First-principles data

r²SCAN gives ordered Mg$_{0.5}$Zn$_{0.5}$O (No. 187) a V/N of 11.1 Å³/atom.

r²SCAN gives CrNiO$_2$ (No. 12) a V/N of 10.7 Å³/atom.